ZrGe₂Si (Cmcm) by r2SCAN meta-GGA -> calculated bandgap energy 0.00 eV